Crystal, System, Theory, Remark, Result
an O vacancy with added H near the interface of amorphous Al2O3 on amorphous InGa3Zn2O8, 0.3 Å into the amorphous InGa3Zn2O8 from interface 1, DFT (r2SCAN), one site in one model; one charge is only metastable; the passivant doesn't stay bonded at the defect; includes a wider rearrangement of the stack; its depth differs with its charge; the same calculation in HSE06 missed its lab check, transition level above valence band of amorphous InGa3Zn2O8 (+3/+2) 3.96 eV
oxygen-vacancy–nitrogen complex near the interface of an amorphous HfO₂ film on amorphous InGa₃Zn₂O₈, 0.7 Å into the amorphous InGa3Zn2O8 from interface 1, HISS, one site in one model; a metastable level in HSE06; the glass itself may hold the carrier; includes a wider rearrangement of the stack; the same calculation in HSE06 missed its lab check, transition level above valence band of amorphous InGa3Zn2O8 (+1/0) 3.46 eV